Calculated properties

- Ag2In2S3Te (C2), As substituting for S (site 2 of 2), 1 in 12: HISS calculated widest gap near the Fermi level 1.177 eV, calculated gap between filled and empty levels 1.177 eV, net spin moment of the cell 1 μB, largest spin moment on one atom 0.397 μB
- TaCl4 (C2/m), neutral Vac_Cl (site 1 of 3), 40-atom simulation cell: HSE06+D3(BJ) (remark: doubtful) calculated widest gap near the Fermi level 1.069 eV